First-principles data

Task: estimate the r2SCAN+rVV10 result for the reaction C5H13O2Si* → C3H7* + C2H6O2Si* at a full inhibitor layer of trimethoxy(propyl)silane (bound by Si(nPr)(OMe)3 → SiC5H13O2* + CH2O* + ½ H2; 2.0 per nm²) on bare Mo(110) (1.54 nm² cell).
Answer: QTAIM charge of the reacting Mo atom at the transition state 0.06 e, QTAIM charge of the reacting Si atom at the transition state 1.60 e and QTAIM charge of the reacting C atom at the transition state -0.46 e